Calculated properties

| Formula | Case | Method | Remark | Result |
|---|---|---|---|---|
| pristine W(110) | surface W atom (bonded to 10 W, and to 2 O of the adsorbate; 0.1 Å above the adsorbate-free surface's top heavy atom) beside reacted RuO4 (split into Ru (on W) and 4 × O (on W)), 0.88 nm⁻² coverage | r²SCAN ΔSCF on r²SCAN+rVV10 geometries | its lab check passed, but had no case like this; other products may be lower | core-level W 4f7/2 binding energy (from the Fermi level, calibrated to one measured line) 31.62 eV; core-level W 4f7/2 binding-energy shift (relative to the substrate's own line) 0.23 eV; initial-state part of the W 4f7/2 shift (relative to the substrate's own line) 0.37 eV; final-state (screening) part of the W 4f7/2 shift (relative to the substrate's own line) -0.14 eV |
| sandwich of non-crystalline Al2O3 between tungsten (110) slabs enriched in oxygen by 6.2 atoms per nm² | W atom (bonded to 13 W at 2.71 to 3.23 Å and 1 Al at 2.73 Å; bonded to the added Al; 2.2 Å into the electrode from the electrode's outer plane) at Al on W's site (in the electrode's outer plane) in a stack | PBEsol ΔSCF on r²SCAN geometries | atoms' shifts narrowly missed their lab check; one small model of the interface; the stack has a lower, rebuilt form; includes a wider rearrangement of the stack | core-level W 4f7/2 binding energy (from the Fermi level, calibrated to one measured line) 31.03 eV; core-level W 4f binding-energy shift (relative to the mean line inside the electrode without the defect) -0.13 eV; initial-state part of the W 4f shift (relative to the mean line inside the electrode without the defect) -0.12 eV; final-state (screening) part of the W 4f shift (relative to the mean line inside the electrode without the defect) -0.01 eV |